Simulation summary

According to r2SCAN with HSE06 band edges, Si_V in wakefieldite (yttrium vanadate) (remark: further charges may be stable) has a zero phonon line (electron capture at charge 0) of 2.94 eV, a relaxation energy (electron capture at charge 0) of 1.09 eV, a mean phonon energy (electron capture at charge 0) of 62 meV, a lower bound on the Huang Rhys factor (electron capture at charge 0) of 17.5, a classical barrier to nonradiative capture (electron capture at charge 0) of 0.79 eV and an emission peak if radiative (electron capture at charge 0) of 1.85 eV.
According to r2SCAN, the (01-12) CuGePS surface [R3m, No. 160] (PS termination above CuGe) has a work function of 6.17 eV.
According to r2SCAN, the (0001) Ti4SiN3 surface [P6_3/mmc, No. 194] (Ti termination above N and, on the other side, Si termination above Ti) has a mean surface energy of 2.87 J/m² and a mean tensile surface stress averaged over directions of 2.2 N/m.
At the r2SCAN level, the (Na_Mg + v_Mg) complex in magnesium monoxide shows a lowest energy found relative to the nearest pair (charge -3, 4.21 Å apart) of 0.04 eV.